First-principles data

compound, system, method, remark, ΔEB(O 1s) referenced to the average line position inside the a-SiO2 layer without the defect [eV]
(001)Si/SiO2 structure at 1.5% equibiaxial compressive strain, O atom (bonded to 2 Si at 1.59 Å with an angle of 164°; 5.7 Å from the defect's centre; 5.9 Å into the amorphous SiO2 from the other interface) at interstitial H (charge +1; 4.8 Å into the amorphous SiO2 from the interface) in a stack, HSE06 ΔSCF, atoms' shifts narrowly missed their lab check; one small model of the interface, 0.49